Within HSE06, interstitial C paired with Al incorporated on the Si sublattice in 4H-silicon carbide (lowest-energy structure taken separately for each charge) (remark: not checked against measurements) is found to have a ΔE^f (q = +1, EF = Ev, hydrostatic, ΔV/V0 = -1.5%) of 306 meV, a ΔE^f (q = +1, EF = Ev, hydrostatic, ΔV/V0 = +1.5%) of -300 meV, a change in defect formation energy at -2% biaxial strain in the (001) plane for charge state +1, with the Fermi level at the VBM of 594 meV, a change in defect formation energy at +2% biaxial strain in the (001) plane for charge state +1, with the Fermi level at the VBM of -493 meV, a formation enthalpy change of the defect in charge state +1 with uniaxial loading along [100] to -1% strain, preferred orientation, Fermi energy at the valence-band edge of 167 meV and a formation enthalpy change of the defect in charge state +1 with uniaxial loading along [100] to +1% strain, preferred orientation, Fermi energy at the valence-band edge of -80 meV.
B on Si's site next to interstitial Na in alpha-quartz SiO2 (P3221) (in its lowest form at each charge) was studied in HSE06 (remark: the supercell may bias an open shell's anisotropy; not checked against measurements), where its ΔE^f (q = +1, EF = Ev, hydrostatic, ΔV/V0 = -1.5%) equals 20 meV, its ΔE^f (q = +1, EF = Ev, hydrostatic, ΔV/V0 = +1.5%) equals -12 meV, its change in defect formation energy at -2% biaxial strain in the (001) plane for charge state +1, with the Fermi level at the VBM equals 106 meV, its change in defect formation energy at +2% biaxial strain in the (001) plane for charge state +1, with the Fermi level at the VBM equals -63 meV, its formation enthalpy change of the defect in charge state +1 with uniaxial loading along [100] to -1% strain, preferred orientation, Fermi energy at the valence-band edge equals -28 meV and its formation enthalpy change of the defect in charge state +1 with uniaxial loading along [100] to +1% strain, preferred orientation, Fermi energy at the valence-band edge equals -67 meV.
Y incorporated on the Hf sublattice paired with N incorporated on the O sublattice in HfZrO₄ (HZO) (Pc, no. 7) (ordered alloy, lowest-energy configuration for each charge state) was studied in HSE06 (remark: not checked against measurements), where its ΔE^f (q = +2, EF = Ev, hydrostatic, ΔV/V0 = -1.5%) equals 237 meV, its ΔE^f (q = +2, EF = Ev, hydrostatic, ΔV/V0 = +1.5%) equals -243 meV, its change in defect formation energy at -2% biaxial strain in the (001) plane for charge state +2, with the Fermi level at the VBM equals 503 meV, its change in defect formation energy at +2% biaxial strain in the (001) plane for charge state +2, with the Fermi level at the VBM equals -533 meV, its formation energy relative to the unstrained crystal at -1% strain under [100] uniaxial stress, charge +2, Fermi energy at the valence band edge equals 58 meV and its formation energy relative to the unstrained crystal at +1% strain under [100] uniaxial stress, charge +2, Fermi energy at the valence band edge equals -58 meV.
Within HSE06, F incorporated on the O sublattice paired with F incorporated on the O sublattice in theta-alumina (lowest-energy structure taken separately for each charge) (remark: the pair may not be bound; not checked against measurements) is found to have a ΔE^f (q = +2, EF = Ev, hydrostatic, ΔV/V0 = -1.5%) of 72 meV, a ΔE^f (q = +2, EF = Ev, hydrostatic, ΔV/V0 = +1.5%) of -76 meV, a change in defect formation energy at -2% biaxial strain in the (001) plane for charge state +2, with the Fermi level at the VBM of 134 meV, a change in defect formation energy at +2% biaxial strain in the (001) plane for charge state +2, with the Fermi level at the VBM of -152 meV, a formation energy relative to the unstrained crystal at -1% strain under [100] uniaxial stress, charge +2, Fermi energy at the valence band edge of -18 meV and a formation energy relative to the unstrained crystal at +1% strain under [100] uniaxial stress, charge +2, Fermi energy at the valence band edge of 15 meV.
O in an interstitial position paired with a substitutional Pt impurity in silicon-I (lowest-energy structure taken separately for each charge) was studied in HSE06, where its ΔE^f (q = -1, EF = Ev, hydrostatic, ΔV/V0 = -1.5%) equals 94 meV, its ΔE^f (q = -1, EF = Ev, hydrostatic, ΔV/V0 = +1.5%) equals -92 meV, its change in defect formation energy at +2% biaxial strain in the (001) plane, most favorable orientation, charge state -1, Fermi level at the VBM equals -470 meV, its formation enthalpy change of the defect in charge state -1 with uniaxial loading along [110] to -1% strain, preferred orientation, Fermi energy at the valence-band edge equals -99 meV and its formation enthalpy change of the defect in charge state -1 with uniaxial loading along [110] to +1% strain, preferred orientation, Fermi energy at the valence-band edge equals -195 meV.
Ga on Ge's site next to Sb on Ge's site in diamond-cubic Ge (Fd-3m) (in its lowest form at each charge) was studied in HSE06, where its formation energy relative to the unstrained crystal at -1.5% hydrostatic volume strain, defect charge 0 equals 81 meV, its formation energy relative to the unstrained crystal at +1.5% hydrostatic volume strain, defect charge 0 equals -79 meV, its E_f(ε) − E_f(0) for charge state q = 0, biaxial strain ε = -2% in the (001) plane, most favorable orientation equals 140 meV, its E_f(ε) − E_f(0) for charge state q = 0, biaxial strain ε = +2% in the (001) plane, most favorable orientation equals -138 meV, its E_form(ε = -1%) − E_form(ε = 0), uniaxial σ ∥ [110], q = 0, lowest-energy orientation equals 33 meV and its E_form(ε = +1%) − E_form(ε = 0), uniaxial σ ∥ [110], q = 0, lowest-energy orientation equals -35 meV.
Mg on Al's site next to a vacancy of Al in rhombohedral LaAlO3 (R-3c) (in its lowest form at each charge) was studied in HSE06 (remark: rough, as the host's stress is far from linear; the pair may not be bound; not checked against measurements), where its ΔE^f (q = -4, EF = Ev, hydrostatic, ΔV/V0 = -1.5%) equals 330 meV, its ΔE^f (q = -4, EF = Ev, hydrostatic, ΔV/V0 = +1.5%) equals -343 meV, its change in defect formation energy at +2% biaxial strain in the (001) plane for charge state -4, with the Fermi level at the VBM equals -1124 meV, its formation enthalpy change of the defect in charge state -4 with uniaxial loading along [100] to -1% strain, preferred orientation, Fermi energy at the valence-band edge equals -256 meV and its formation enthalpy change of the defect in charge state -4 with uniaxial loading along [100] to +1% strain, preferred orientation, Fermi energy at the valence-band edge equals -238 meV.
H in an interstitial position paired with Sc incorporated on the Al sublattice in wurtzite aluminum nitride (P6₃mc, no. 186) (lowest-energy structure taken separately for each charge) was studied in HSE06 (remark: not checked against measurements), where its ΔE^f (q = -1, EF = Ev, hydrostatic, ΔV/V0 = -1.5%) equals 214 meV, its ΔE^f (q = -1, EF = Ev, hydrostatic, ΔV/V0 = +1.5%) equals -210 meV, its change in defect formation energy at -2% biaxial strain in the (001) plane for charge state -1, with the Fermi level at the VBM equals 568 meV, its change in defect formation energy at +2% biaxial strain in the (001) plane for charge state -1, with the Fermi level at the VBM equals -609 meV, its formation enthalpy change of the defect in charge state -1 with uniaxial loading along [100] to -1% strain, preferred orientation, Fermi energy at the valence-band edge equals 90 meV and its formation enthalpy change of the defect in charge state -1 with uniaxial loading along [100] to +1% strain, preferred orientation, Fermi energy at the valence-band edge equals -118 meV.
Ga on As's site next to Mg on Ga's site in zinc-blende GaAs (F-43m) (in its lowest form at each charge) was studied in HSE06, where its ΔE^f (q = +3, EF = Ev, hydrostatic, ΔV/V0 = -1.5%) equals 156 meV and its ΔE^f (q = +3, EF = Ev, hydrostatic, ΔV/V0 = +1.5%) equals -158 meV.
S on O's site next to a vacancy of Hf in monoclinic HfO2 (P21/c) (in its lowest form at each charge) was studied in HSE06 (remark: not checked against measurements), where its ΔE^f (q = -4, EF = Ev, hydrostatic, ΔV/V0 = -1.5%) equals 171 meV, its ΔE^f (q = -4, EF = Ev, hydrostatic, ΔV/V0 = +1.5%) equals -154 meV, its change in defect formation energy at -2% biaxial strain in the (001) plane for charge state -4, with the Fermi level at the VBM equals 726 meV, its change in defect formation energy at +2% biaxial strain in the (001) plane for charge state -4, with the Fermi level at the VBM equals -693 meV, its formation energy relative to the unstrained crystal at -1% strain under [100] uniaxial stress, charge -4, Fermi energy at the valence band edge equals 157 meV and its formation energy relative to the unstrained crystal at +1% strain under [100] uniaxial stress, charge -4, Fermi energy at the valence band edge equals -170 meV.
Sc incorporated on the Sn sublattice in rutile tin dioxide (P4₂/mnm, no. 136) (lowest-energy structure taken separately for each charge) was studied in HSE06 (remark: the supercell may bias an open shell's anisotropy; not checked against measurements), where its ΔE^f (q = +1, EF = Ev, hydrostatic, ΔV/V0 = -1.5%) equals 81 meV, its ΔE^f (q = +1, EF = Ev, hydrostatic, ΔV/V0 = +1.5%) equals -84 meV, its change in defect formation energy at -2% biaxial strain in the (001) plane for charge state +1, with the Fermi level at the VBM equals 122 meV, its change in defect formation energy at +2% biaxial strain in the (001) plane for charge state +1, with the Fermi level at the VBM equals -142 meV, its formation energy relative to the unstrained crystal at -1% strain under [100] uniaxial stress, charge +1, Fermi energy at the valence band edge equals 8 meV and its formation energy relative to the unstrained crystal at +1% strain under [100] uniaxial stress, charge +1, Fermi energy at the valence band edge equals -17 meV.
Antisite P on the In sublattice paired with N incorporated on the P sublattice in zinc-blende indium phosphide (lowest-energy structure taken separately for each charge) was studied in HSE06 (remark: the pair may not be bound), where its ΔE^f (q = +2, EF = Ev, hydrostatic, ΔV/V0 = -1.5%) equals -189 meV, its ΔE^f (q = +2, EF = Ev, hydrostatic, ΔV/V0 = +1.5%) equals 172 meV, its change in defect formation energy at -2% biaxial strain in the (001) plane, most favorable orientation, charge state +2, Fermi level at the VBM equals -150 meV, its change in defect formation energy at +2% biaxial strain in the (001) plane, most favorable orientation, charge state +2, Fermi level at the VBM equals 359 meV, its formation enthalpy change of the defect in charge state +2 with uniaxial loading along [110] to -1% strain, preferred orientation, Fermi energy at the valence-band edge equals 10 meV and its formation enthalpy change of the defect in charge state +2 with uniaxial loading along [110] to +1% strain, preferred orientation, Fermi energy at the valence-band edge equals 58 meV.